First-principles data

With r2SCAN+rVV10, we obtain for Al₄Cr₅Se₁₂ [No. 10] a volume of 22 Å³/atom.
Calculations on ScV₂N [No. 129] with r2SCAN yield a volume of 13 Å³/atom.
Calculations on Ta₂Fe₃Co₄Pd₉ [No. 123] with r2SCAN yield a volume of 14 Å³/atom.
Calculations on LuAg₄Sc₃S₈ [No. 6] with r2SCAN yield a volume of 20 Å³/atom.